Simulation summary

Within HSE06 hybrid DFT, an Ar interstitial defect in luzonite Ga3AlAs4 (ordered alloy) (remark: a lower state may be missing; this method missed its lab check) is found to have an only stable charge state of 0.00 e. Within ωB97M-V/SMD//B3LYP-D4, the second transition state in the aqueous cleavage of the Si-O bond of Si(OH)3-OB(OH)3⁻ (a cluster model of borosilicate glass) by OH⁻ with N(CH3)4⁺ (3 further explicit waters, etchant at 1 mol/L, its parts already together, associative path; at this point: Si-O breaks and H transfer) is found to have a Wiberg bond index of the Si–O bond to the leaving group of 0.43, a partial charge on the central Si from IAO population analysis of 1.84 e and a charge of the departing O atom in the intrinsic atomic orbital basis of -0.81 e. An O atom (bonded to 4 In; 3.98 Å from the defect) (the lower in coupling of 2 such) at interstitial H (charge +1; as a hydroxyl; nearest metals In at 2.6 Å, In at 2.6 Å, In at 2.6 Å, In at 2.8 Å and In at 3.2 Å) in amorphous In-Ga mixed oxide with a molar In-to-Ga ratio of 3:1 was studied in r2SCAN meta-GGA (remark: such values missed their lab check; a learned potential made the glass; includes a lasting rearrangement of the glass), where its nuclear quadrupole coupling constant C_Q of ¹⁷O equals -2.35 MHz and its quadrupolar asymmetry equals 0.20. Within HSE06 hybrid DFT, Ga incorporated on the Si sublattice next to Mg incorporated on the Si sublattice in 4H-carborundum (4H polytype, charge -1, spin 1, on the hexagonal site of Si and the quasi-cubic site of Si, about C1 symmetry, nucleus: Si with 4 C at 1.85 to 1.89 Å, 5.02 Å from the atom with the most spin) (remark: the ground state is unsure; the isotropic part lacks core polarization) is found to have a ²⁹Si principal hyperfine coupling constant (smallest in magnitude) of 14.1 MHz, a median-magnitude eigenvalue of A(²⁹Si) of 14.3 MHz and a largest-magnitude principal component of A(²⁹Si) of 14.9 MHz.